DFT results

* TaPt<sub>8</sub> in #139, (110) surface plane, 5.9 Å thick layer: PBEsol near-Fermi-level density of states (DOS, window half-width ≈ 0.2 eV) 0.975 states/eV per atom
* Sn<sub>5</sub>Te<sub>7</sub> in #164, substitutional Br on the Te site (BrTe) (site 1 of 4), 1 of 21 replaced: LDA energy of substitution -1.16 eV
* LaCu3S3 in R-3, Sc substituting for La, 1 in 4: r²SCAN0 calculated widest gap in the density of states around E<sub>F</sub> 3.011 eV, calculated ε(lowest unoccupied) − ε(highest occupied) 3.011 eV
* Sn2Ge3Te5 in Cm, neutral Cu interstitial, 40-atom cell, from the pure elements: optB88-vdW (remark: doubtful: it includes the strain energy of another functional's geometry) energy of formation 1.58 eV
* NbW<sub>2</sub>Ge<sub>2</sub>Si<sub>4</sub> in #107, (110) surface plane, 9.2 Å thick layer: SCAN+rVV10 near-Fermi-level density of states (DOS, window half-width ≈ 0.2 eV) 0.548 states/eV per atom
* potassium manganese trifluoride, (100)-oriented film, about 9 Å thick, with bromine in place of the outermost fluorine: HSE12 calculated energy band gap 4.74 eV
* Sc2InN in P63/mmc, (10-10) surface, 8.4 Å film: PBEsol near-Fermi-level density of states (DOS, window half-width ≈ 0.2 eV) 0.850 states/eV per atom
* IrCuS<sub>3</sub> in #12: SevenNet-l3i5 (machine-learned potential) Voigt–Reuss–Hill shear modulus 24.52 GPa, Hill-averaged Young's modulus 68.93 GPa, ω<sub>max</sub>(Γ) of the simulation cell 434.7 1/cm, Poisson's ratio ν<sub>H</sub> in the Hill approximation 0.405, v<sub>L</sub> (polycrystal) 4.704 km/s, transverse sound velocity v<sub>t</sub> of the polycrystalline aggregate 1.876 km/s
* ZrTiI<sub>4</sub> in #8, two-dimensional (2D) nanosheet, 2 layers thick: rVV10 calculated energy band gap 0.18 eV
* La<sub>2</sub>AuCu in #31: PBEsol heat of formation -0.46 eV/atom
* silver(I) arsenate in #218, substitutional Ga on the As site (GaAs), 1 of 4 replaced: HSE06 near-Fermi-level density of states (DOS, window half-width ≈ 0.4 eV) 0.350 states/eV per atom
* Nb<sub>5</sub>Mo<sub>4</sub> in #139, (110) surface plane, 20.4 Å thick layer: BEEF-vdW near-Fermi-level density of states (DOS, window half-width ≈ 0.2 eV) 0.808 states/eV per atom